DFT results

| crystal | system | method | remark | mean polar displacement of Nb along a [Å] | mean polar displacement of Nb along b [Å] | mean polar displacement of Nb along c [Å] |
|---|---|---|---|---|---|---|
| perovskite KNbO3 | (110) film at +2% biaxial strain, space group P1, pseudocubic axes a ≤ b | PBEsol | not checked against measurements; functionals give different space groups; one mode may be slightly unstable | 0.099 | 0.113 | 0.157 |